Simulation summary

1. a-SiO2 with a surface OH coverage of 4.1 per nm², reaction [C4H7O2]* + Hf(NMe2)4 → NMe2* + [C4H7O2]Hf(NMe2)3 (Hf(NMe2)4 = tetrakis(dimethylamido)hafnium) at a full inhibitor layer of butanoic acid (bound by nPrCOOH + OH* → C4H7O2* + H2O; 3.4 per nm²), less one molecule per cell,, 1.45 nm² cell: optB88-vdW//r2SCAN+rVV10 (remark: not checked against measurements; a higher saddle may lie on the way; an unconfirmed saddle; one patch of a glass that a learned potential made; the slab has a lower form) saddle-point energy relative to the isolated reactants -0.08 eV, ΔE‡ (from the adsorbed state) 1.19 eV